Computed values

Calculations on the initial uptake of tricarbonyl(trimethylenemethane)ruthenium after the inhibitor trimethoxy(propyl)silane (100 Pa; a layer with a one-molecule gap in each cell wherever it stays) on bare Ru(0001) compared with AlN(0001) (0.75 ML NH2 and 0.25 ML NH3 on the top-layer Al sites) (p_precursor = 10 Pa) with transition-state theory on optB88-vdW//r²SCAN+rVV10 (no better than guessing on published processes) (remark: r2SCAN+rVV10 missed its lab check on sticking probabilities; first steps on ideal surfaces, not a film's selectivity; this approach missed its lab check on selectivity; uptake on AlN may be too low; uptake on Ru(0001) may be too high) yield a log10 uptake rate on Ru(0001) minus log10 uptake rate on AlN at 150 °C of 16.9, a log10 uptake rate on Ru(0001) minus log10 uptake rate on AlN at 250 °C of 14.4 and a log10 uptake rate on Ru(0001) minus log10 uptake rate on AlN at 350 °C of 12.6.